First-principles data

According to r²SCAN, tetragonal ordered SrMg0.5Zn0.5 [P4/mmm, tetragonal] (+3.38% shear strain between [100] and [001]) has an average nearest-neighbor distance of 3.397 Å, a minimum distance from Sr to its nearest neighbors of 3.328 Å and a longest Sr bond length in the first coordination shell of 3.937 Å. According to r²SCAN, monoclinic YCuSe2 [C2/m, monoclinic] (on the lattice of ScCuSe2) has an average nearest-neighbor distance of 2.486 Å and an avg. NN distance at the Y site (9 neighbors) of 2.935 Å. At the r²SCAN level, rhombohedral Cd2Hg5Te7 [R3m, rhombohedral] (on the lattice of Mg2Hg5Te7) shows an average nearest-neighbor distance of 2.831 Å and an avg. NN distance at the Cd site (4 neighbors) of 2.830 Å. According to r²SCAN, orthorhombic AgAlSTe [I2_12_12_1, orthorhombic] (on the lattice of AgGaSTe) has an average nearest-neighbor distance of 2.453 Å and an avg. NN distance at the Al site (4 neighbors) of 2.443 Å.